First-principles data

| Crystal | Symmetry | Case | Functional | Calculated band-gap energy [eV] |
|---|---|---|---|---|
| ordered BiSbS₁.₅Se₁.₅ | R3m, #160 | at 4 GPa | HSE03 | 0.33 |